Computed values

[r2SCAN0] Cs₂KLaCl₆ in Fm3̄m: computed energy band gap = 7.5 eV
[rev-vdW-DF2] dicesium selenide in P4₂/mnm: cell volume per atom = 59 Å^3/atom
[r2SCAN+rVV10] Au₂TeS₂ in P2/c: net spin moment = 0.0 Bohr magnetons per atom
[r2SCAN meta-GGA] CsPaF₆ in R3̄: cell volume per atom = 19 Å^3/atom